With PET-OMat-S (machine-learned potential), we obtain for Hf3RuC2N2 [R-3m, #166] (remark: without LO-TO splitting) a highest zone-center phonon of 650 cm-1.
With evGW@r²SCAN, we obtain for CdPb4S5 [I4/mmm] (-1% uniaxial strain along [100]) a calculated band gap of 1.25 eV.
With r²SCANh, we obtain for Zr2TiS4Se2 [P3m1] a calculated band gap of 0.83 eV.
Calculations on NaScTe2 [R-3m] with r2SCAN yield a formation energy of -1.43 eV/atom.
With HSE06, we obtain for chalcopyrite CdSiAs2 [I-42d] an onset of strong absorption (10 per μm) of 2.466 eV, a reflectance at 589 nm of 34.88 %, a refractive index at 589 nm of 3.876, an extinction coefficient at 589 nm of 0.172, a refractive index at 193 nm of 1.671 and an extinction coefficient at 193 nm of 2.555.
With PBEsol, we obtain for SrAu3Ge [P4/nmm, #129] a formation energy of -0.52 eV/atom.
With ωB97X, we obtain for Zn5CdSnO8 [Immm, #71] a calculated band gap of 6.96 eV.
With LDA, we obtain for TiSn2SSe5 [P3m1, #156] (on the lattice of HfSn2SSe5) (remark: doubtful: the gap is so narrow that the bands may be inverted) an electron effective mass of 0.30 m_e.
With PBEsol, we obtain for MnCo4Al5 [P4/mmm, #123] a density of states within about 0.2 eV of the Fermi level of 0.470 states/eV per atom, a spin polarisation near the Fermi level of -17.74 % and a largest spin moment on one atom of 1.922 μB.
With EAM (force field), we obtain for ZrTa2Fe3 [P4/mmm] (-1.2% biaxial strain in the (001) plane) an energy relative to the unstrained cell of 1.227 meV/atom and a mean in-plane stress, positive in tension of -1.086 GPa.
Calculations on KIBr2 [R-3m, #166] with PBEsol+D3 yield a formation energy of -1.39 eV/atom.
Calculations on TaNbSe [P4mm] (on the lattice of TaNbS) with rVV10 yield a density of states within about 0.2 eV of the Fermi level of 0.547 states/eV per atom.
Calculations on ZrPd5Zn [P4/mmm, #123] with r2SCAN yield a formation energy of -0.61 eV/atom.
With HSE06+D3, we obtain for β-KrF2 [P42/mnm] (at 2 GPa) an electron effective mass of 1.05 m_e.
With PBEsol, we obtain for In6AlSb7 [R3m, #160] a volume of 33.9 Å³/atom.
Calculations on Ti3Si [Pmmn, #59] with MACE-MPA-0 (machine-learned potential) yield a volume of 15.5 Å³/atom.